Calculated properties

[GAM] InGa3AsBi3 [Amm2]: frequency of the lowest Γ-point optical mode (negative values denote imaginary frequencies) = 29.18 cm^-1
[r²SCAN] ordered CsLiCdSe1.5S0.5 [C2]: frequency of the lowest Γ-point optical mode (negative values denote imaginary frequencies) = 46.08 cm^-1, average high-frequency dielectric constant = 4.526, directionally averaged long-wavelength refractive index = 2.127
[GGA-PBEsol] inverse spinel Mg2TiO4 [Imma]: frequency of the lowest Γ-point optical mode (negative values denote imaginary frequencies) = -49.26 cm^-1
[HISS] zircon VScO4, at 8 GPa: frequency of the lowest Γ-point optical mode (negative values denote imaginary frequencies) = 80.96 cm^-1
[HISS] wurtzite ZnO [P6_3mc], -1% uniaxial strain along [1-100]: frequency of the lowest Γ-point optical mode (negative values denote imaginary frequencies) = 102.0 cm^-1
[HSE06+D3] 3R-MoS2 [R3m], -2% uniaxial strain along [1-100]: frequency of the lowest Γ-point optical mode (negative values denote imaginary frequencies) = 301.6 cm^-1
[LDA] RbCsGeCl4 [I4mm], +1% uniaxial strain along [110]: frequency of the lowest Γ-point optical mode (negative values denote imaginary frequencies) = 42.16 cm^-1
[PET-OMat-S (machine-learned potential)] AlCo7 [Fm-3m], +0.75% uniaxial strain along [001]: frequency of the lowest Γ-point optical mode (negative values denote imaginary frequencies) = 89.19 cm^-1
[r²SCAN] CrV2Nb3 [Cmmm], +1.2% biaxial strain in the (001) plane: frequency of the lowest Γ-point optical mode (negative values denote imaginary frequencies) = 116.3 cm^-1
[r²SCAN] Ca2SrP2 [P-3m1]: frequency of the lowest Γ-point optical mode (negative values denote imaginary frequencies) = 107.3 cm^-1, average lattice thermal conductivity at 300 K = 4.334 W m⁻¹ K⁻¹, lattice thermal conductivity perpendicular to the c axis at 300 K = 4.594 W m⁻¹ K⁻¹, c-axis component of the lattice thermal conductivity tensor at 300 K = 3.812 W m⁻¹ K⁻¹, lattice thermal conductivity (κxx + κyy + κzz)/3 at 300 K with one isotope per element = 4.356 W m⁻¹ K⁻¹
[r²SCAN] AgRuNb2 [P4/mmm]: frequency of the lowest Γ-point optical mode (negative values denote imaginary frequencies) = 116.2 cm^-1
[GGA-PBEsol] Ca3PbO5 [P-43m]: frequency of the lowest Γ-point optical mode (negative values denote imaginary frequencies) = -59.01 cm^-1, double refraction (ne − no) = 0.000
[GGA-PBEsol] HgBe3Te4 [P-43m]: frequency of the lowest Γ-point optical mode (negative values denote imaginary frequencies) = 50.38 cm^-1, double refraction (ne − no) = 0.000
[r²SCAN] V2Cu2MgBaO8 [P-3]: frequency of the lowest Γ-point optical mode (negative values denote imaginary frequencies) = 72.58 cm^-1
[r²SCAN] Cs3RbI4 [Cmmm]: frequency of the lowest Γ-point optical mode (negative values denote imaginary frequencies) = 20.28 cm^-1, average high-frequency dielectric constant = 2.631, directionally averaged long-wavelength refractive index = 1.622
[GGA-PBEsol] B4P3Sb [Amm2]: frequency of the lowest Γ-point optical mode (negative values denote imaginary frequencies) = 126.5 cm^-1, average lattice thermal conductivity at 300 K = 163.3 W m⁻¹ K⁻¹, lattice thermal conductivity (κxx + κyy + κzz)/3 at 300 K with one isotope per element = 185.9 W m⁻¹ K⁻¹
[HSE06] LaPbO2F [P2_1/m]: frequency of the lowest Γ-point optical mode (negative values denote imaginary frequencies) = 59.40 cm^-1
[GGA-PBEsol] RbCl2F [P4/mmm]: frequency of the lowest Γ-point optical mode (negative values denote imaginary frequencies) = 49.62 cm^-1, average high-frequency dielectric constant = 3.186, directionally averaged long-wavelength refractive index = 1.785, double refraction (ne − no) = 0.847
[GGA-PBEsol] Sc2Sr3O7 [I4/mmm], on the lattice of Ba3Sc2O7: frequency of the lowest Γ-point optical mode (negative values denote imaginary frequencies) = -32.53 cm^-1
[r²SCAN] AlCuNiTi [F-43m], +0.5% biaxial strain in the (001) plane: frequency of the lowest Γ-point optical mode (negative values denote imaginary frequencies) = 131.3 cm^-1
[GGA-PBEsol] LiCd2GaTe4 [I-42m], at 3 GPa: frequency of the lowest Γ-point optical mode (negative values denote imaginary frequencies) = 29.31 cm^-1, average high-frequency dielectric constant = 8.113, directionally averaged long-wavelength refractive index = 2.848
[PET-OMAD-S (machine-learned potential)] Ir2CuAl4 [R-3m]: frequency of the lowest Γ-point optical mode (negative values denote imaginary frequencies) = 64.40 cm^-1
[r²SCAN] AlZnBO4 [I-4], at 4 GPa: frequency of the lowest Γ-point optical mode (negative values denote imaginary frequencies) = 190.5 cm^-1, average high-frequency dielectric constant = 2.968, directionally averaged long-wavelength refractive index = 1.723, double refraction (ne − no) = -0.005
[GGA-PBEsol] C54 Al2Ru: frequency of the lowest Γ-point optical mode (negative values denote imaginary frequencies) = 130.4 cm^-1
[SevenNet-0 (machine-learned potential)] Heusler FeCo2Ge [Fm-3m], -1.2% uniaxial strain along [110]: frequency of the lowest Γ-point optical mode (negative values denote imaginary frequencies) = 71.27 cm^-1
[r²SCAN+rVV10] Ge3SSe5 [P3m1]: frequency of the lowest Γ-point optical mode (negative values denote imaginary frequencies) = 19.94 cm^-1
[GGA-PBEsol] PtSiS [Pca21]: frequency of the lowest Γ-point optical mode (negative values denote imaginary frequencies) = 117.0 cm^-1, average lattice thermal conductivity at 300 K = 35.81 W m⁻¹ K⁻¹, lattice thermal conductivity (κxx + κyy + κzz)/3 at 300 K with one isotope per element = 36.72 W m⁻¹ K⁻¹
[MACE-MPA-0 (machine-learned potential)] ordered SrMgSi0.5Ge0.5 [Pmc2_1]: frequency of the lowest Γ-point optical mode (negative values denote imaginary frequencies) = 78.39 cm^-1
[PET-OMAD-S (machine-learned potential)] AgPtNb6 [Pm-3]: frequency of the lowest Γ-point optical mode (negative values denote imaginary frequencies) = 91.98 cm^-1
[GGA-PBEsol] ordered BeS0.5Te0.5 [I-42d], +3.6% biaxial strain in the (001) plane: frequency of the lowest Γ-point optical mode (negative values denote imaginary frequencies) = 119.8 cm^-1, average high-frequency dielectric constant = 6.756, directionally averaged long-wavelength refractive index = 2.599, double refraction (ne − no) = -0.050
[PET-MAD-S 1.6+D3(BJ) (machine-learned potential)] ordered HfS0.5Se1.5 [C2/m]: frequency of the lowest Γ-point optical mode (negative values denote imaginary frequencies) = 43.69 cm^-1
[GGA-PBEsol] TaRh4Al5 [P4/mmm]: frequency of the lowest Γ-point optical mode (negative values denote imaginary frequencies) = 71.54 cm^-1, phonon contribution to the basal-plane electrical resistivity at 300 K = 12.06 micro-ohm cm, c-axis electron-phonon resistivity at 300 K = 17.65 micro-ohm cm, electron-phonon coupling constant λ = 0.194, mean free path le of conduction electrons at 300 K = 19.75 nm